| Crystal | Symmetry | System | Theory | Remark | Result |
|---|---|---|---|---|---|
| rhombohedral In₂TeS | R-3m | under an applied pressure of 1 GPa | PBEsol+D3(BJ) | - | density of states within about 0.2 eV of the Fermi level 0.460 states/eV per atom; mean Fermi velocity 7.659 10⁵ m/s |
| RuRhAl2 | P4/mmm | - | DFT (r2SCAN) | - | density of states within about 0.2 eV of the Fermi level 0.344 states/eV per atom; mean Fermi velocity 6.496 10⁵ m/s |
| tetragonal Zn₃PtSe₃Te | P4/mmm | - | PW91 | doubtful | density of states within about 0.2 eV of the Fermi level 0.274 states/eV per atom |
| hexagonal MnTe | P6₃/mmc | sheared by +4.5% between the [11-20] and [0001] axes | DFT (PBEsol) | doubtful | density of states within about 0.2 eV of the Fermi level 0.350 states/eV per atom |
| tetragonal Ni₄Fe₃Mn₃ | P4/mmm | - | DFT (PBEsol) | doubtful | density of states within about 0.2 eV of the Fermi level 1.170 states/eV per atom; spin polarisation near the Fermi level 31.78 %; largest spin moment on one atom 2.468 μB |
| trigonal TaTiSe₄ | P-3m1 | - | rVV10 | - | density of states within about 0.2 eV of the Fermi level 0.466 states/eV per atom |
| Zn2SbBr | R3m | on the lattice of Zn2AsBr | PBE+D3(BJ) | - | density of states within about 0.2 eV of the Fermi level 0.167 states/eV per atom; mean Fermi velocity 4.312 10⁵ m/s |
| RuCu3 | C2/m | - | DFT-LDA | - | density of states within about 0.2 eV of the Fermi level 0.534 states/eV per atom; mean Fermi velocity 4.083 10⁵ m/s |
| cubic Si | Pm-3m | - | WC | - | density of states within about 0.2 eV of the Fermi level 0.428 states/eV per atom |
| NbTa₃S₈ | - | 2D form, +1% equibiaxial in-plane strain | DFT (PBEsol) | - | density of states within about 0.2 eV of the Fermi level 0.714 states/eV per atom; energy relative to the unstrained cell 2.803 meV/atom; mean in-plane stress, positive in tension 1.515 N/m |
| monoclinic CoFe₂Mn | P2/m | - | DFT-LDA | - | density of states within about 0.2 eV of the Fermi level 1.568 states/eV per atom; spin polarisation near the Fermi level 19.43 %; largest spin moment on one atom 2.156 μB |
| monoclinic InCuTe₂ | C2/m | biaxially strained by -0.5% in the (100) plane | DFT (PBE) | - | density of states within about 0.2 eV of the Fermi level 0.656 states/eV per atom; mean Fermi velocity 5.776 10⁵ m/s; energy relative to the unstrained cell 0.387 meV/atom; mean in-plane stress, positive in tension -0.353 GPa |
| trigonal Co₂RuSi₆ | P-3m1 | uniaxial strain ε = -3% along [0001] | DFT (PBE) | - | density of states within about 0.2 eV of the Fermi level 0.389 states/eV per atom |
| CoNi2Si6 | I4/mmm | +1% uniaxial strain along [100] | DFT (PBEsol) | - | density of states within about 0.2 eV of the Fermi level 0.172 states/eV per atom |
| orthorhombic TiSi | Cmmm | uniaxial strain ∥ [001]: -2.4%, transverse dimensions constant | DFT (PBE) | - | density of states within about 0.2 eV of the Fermi level 0.600 states/eV per atom; uniaxial stress, positive in tension -6.516 GPa |
| tetragonal FeMnLaGe₂ | I-4m2 | - | DFT (PBE) | doubtful | density of states within about 0.2 eV of the Fermi level 0.499 states/eV per atom; spin polarisation near the Fermi level 22.91 % |